We ran B2GP-PLYP-D3(BJ)//ωB97X-D3(BJ) on the gas-phase dissociative electron attachment e⁻ + MgCp(OtBu) → Mg(OtBu)⁻ + Cp (remark: not checked against measurements) and found that its 0 K thermochemical limit for the reaction is 2.38 eV. When a W atom (bonded to 6 Cl, and to Rh of the surface) of intact adsorbed WCl6 on clean (111) surface of rhodium (θ = 1.01 nm⁻²) is calculated with r2SCAN ΔSCF on r2SCAN+rVV10 geometries (remark: not checked against measurements; at best metastable, as a reacted form is lower; less sure for a transition metal in a compound), the W 4f7/2 BE shift from W with 6 bonded Cl neighbors in WCl6 vapor (WF of the adsorbate-free surface added) is -5.57 eV, the tungsten 4f7/2 chemical shift (initial-state part, relative to tungsten bonded to 6 Cl in WCl6 vapour, after adding the work function of the surface without adsorbates) is -2.31 eV and the final-state (FS) term of the W 4f7/2 CLS (ref. W bound to 6 Cl in WCl6 gas, adsorbate-free surface WF added) is -3.26 eV.